DFT results

HfZr4MoN6 (space group P3m1), O substituting for N (site 4 of 6), 1 in 24 | vdW-DF2 (remark: doubtful: it includes the strain energy of another functional's geometry) | ΔE_sub: -2.09 eV
Fe5Si3 (space group P63/mcm), In substituting for Fe (15-fold site), 1 in 20 | PET-OMat-S (machine-learned potential) | ΔE_sub: 1.89 eV
Pt2Zn3Sn2 (space group P63/mmc), Al substituting for Zn (9-fold site), 1 in 18 | PBEsol | ΔE_sub: -0.60 eV
tetragonal Ca2AuCu3Ge4 (space group P-4m2), Pt dopant on an Au site (Pt_Au), sublattice concentration 1/4 | PET-OMat-S (machine-learned potential) | ΔE_sub: -0.84 eV
orthorhombic Sr2CdO3 (space group Imm2), Ga dopant on a Cd site (Ga_Cd), sublattice concentration 1/5 | HSE06 (remark: doubtful: it includes the strain energy of another functional's geometry) | ΔE_sub: -0.59 eV
trigonal SnGeSi10 (space group P3m1), Mg dopant on a Sn site (Mg_Sn), sublattice concentration 1/4 | LDA (remark: doubtful) | ΔE_sub: 1.03 eV
monoclinic GeSi12C3 (space group Cm), B dopant on a C site (B_C) (site 1 of 3), sublattice concentration 1/6 | PET-OMAD-S (machine-learned potential) | ΔE_sub: -0.66 eV
trigonal ScAu2AgGa2 (space group P-3m1), Zr dopant on a Sc site (Zr_Sc), sublattice concentration 1/6 | r²SCAN-L (remark: doubtful: it includes the strain energy of another functional's geometry) | ΔE_sub: 0.49 eV
PtZn2Al (space group P63/mmc), Si substituting for Al, 1 in 8 | r2SCAN | ΔE_sub: 0.55 eV
WFe2Al (space group P4/mmm), Sn substituting for Al, 1 in 8 | PBEsol | ΔE_sub: 1.70 eV
orthorhombic InGaAsSb (space group Pmn21), Ge dopant on a Ga site (Ge_Ga), sublattice concentration 1/8 | rVV10 (remark: doubtful: it includes the strain energy of another functional's geometry) | ΔE_sub: 0.91 eV
BaMgAgGe2 (space group I-4m2), Zn substituting for Ge, 1 in 18 | r2SCAN | ΔE_sub: 0.65 eV
6H-silicon carbide (space group P63mc), Mg dopant on a Si site (Mg_Si) (site 3 of 3), sublattice concentration 1/24 | SCAN+rVV10 (remark: doubtful: it includes the strain energy of another functional's geometry) | ΔE_sub: 4.14 eV
orthorhombic Sr2Au3Zn4Al (space group C222), Ag dopant on an Au site (Ag_Au) (5-fold site), sublattice concentration 1/9 | optB88-vdW (remark: doubtful: it includes the strain energy of another functional's geometry) | ΔE_sub: 0.95 eV
roquesite (copper indium sulfide), Se dopant on a Cu site (Se_Cu), sublattice concentration 1/8 | PBEsol | ΔE_sub: 2.21 eV
tetragonal Ag2GaAlO4 (space group I-4), Zn dopant on a Ga site (Zn_Ga), sublattice concentration 1/4 | LDA (remark: doubtful: it includes the strain energy of another functional's geometry) | ΔE_sub: 2.29 eV
ilmenite cadmium metastannate (space group R-3), S dopant on an O site (S_O), sublattice concentration 1/24 | PBEsol | ΔE_sub: 2.60 eV
tetragonal Ti3Ru8Al5 (space group I4mm), Zn dopant on an Al site (Zn_Al) (site 1 of 5), sublattice concentration 1/10 | PBEsol | ΔE_sub: 1.68 eV
Co3N (space group P6322), S substituting for N, 1 in 6 | r²SCAN+rVV10 (remark: doubtful: it includes the strain energy of another functional's geometry) | ΔE_sub: 0.64 eV
orthorhombic perovskite yttrium scandate, Hf dopant on an Y site (Hf_Y), sublattice concentration 1/8 | PET-OMat-S (machine-learned potential) | ΔE_sub: 0.95 eV
monoclinic SnGe2SiSe8 (space group P2), Al dopant on a Ge site (Al_Ge) (site 2 of 2), sublattice concentration 1/8 | LDA (remark: doubtful: it includes the strain energy of another functional's geometry) | ΔE_sub: -0.72 eV
monoclinic Sr5Zn6 (space group C2/m), Ga dopant on a Zn site (Ga_Zn) (site 3 of 3), sublattice concentration 1/18 | vdW-DF-cx (remark: doubtful: it includes the strain energy of another functional's geometry) | ΔE_sub: -0.56 eV
HfGe2 (space group C2/c), Sn substituting for Ge (8-fold site), 1 in 20 | PBEsol | ΔE_sub: 0.54 eV
Pb4Cd3SeTe6 (space group P-1), Na substituting for Cd (site 2 of 2), 1 in 6 | PBEsol | ΔE_sub: -0.61 eV